rhombohedral BeCd2Mg2Te5 [R3m] by PET-OMat-S (machine-learned potential) => shear modulus (Hill average) 13.66 GPa, Young's modulus (Hill average) 36.46 GPa, elastic constant C11 53.85 GPa, elastic constant C12 26.26 GPa, elastic constant C13 25.21 GPa, elastic constant C33 71.68 GPa
HfTiTe4 [C2/m] by r2SCAN+rVV10 => calculated band gap 0.00 eV
monoclinic GaInO3 (100) [C2/m], film 6.5 angstroms in thickness by HSE06@PBE (remark: doubtful: differences from other cells or methods may come from unequal k-meshes, smearings or other settings) => calculated band gap 3.36 eV; vs experiment: bulk GaInO3 (β-Ga2O3 type, C2/m): band gap = 3.3 eV (approximate)
tetragonal Be3MgO4 [I-42m], Ga substituting for Mg, 1/8 substitution by r²SCAN => substitution energy 4.89 eV